First-principles data

r2SCAN gives Sr5SnSe6 (C2/m) an enthalpy of formation of -2.03 eV per atom.
HSE06 predicts that the (010) surface of MgCu2SiSe3Te (Cm) (16.3 Å film) has a calculated energy band gap of 2.37 eV.
r2SCAN+D3(BJ) gives a neutral Ti interstitial in TiPt4Se5Te5 (P3m1) (45-atom cell, from the pure elements) a defect formation enthalpy ΔH_f of -1.74 eV.
LDA gives Ni3CoW3NbGe4 (Pm, No. 6) (remark: doubtful: it includes the strain energy of another functional's geometry) a mixing enthalpy with respect to Pm NbW3Ni4Ge4 and Pm NbW3Co4Ge4 of 6.093 meV atom⁻¹.